amorphous InGaZnO4 (cooled at 270 K/ps), Zn atom (bonded to 4 O; 3.18 Å from the defect) at interstitial H (charge -1; as a hydroxyl; nearest metals Ga at 2.3 Å, Ga at 2.3 Å, Zn at 2.4 Å, Zn at 2.5 Å and In at 3.2 Å) by r2SCAN meta-GGA (remark: not checked against measurements; a learned potential made the glass; metals trap two of the electrons, and in HSE06 such forms are almost never as stable as charge +1; includes a lasting rearrangement of the glass; without the cell's charged background, about 0.2 eV higher per unit of positive charge; with the core hole its sign may differ) => Zn 1s binding energy shift in the initial-state approximation, relative to the Zn mean in the pristine film -0.20 eV, initial-state chemical shift of the Zn 1s XPS binding energy from the same atom's defect-free value -0.74 eV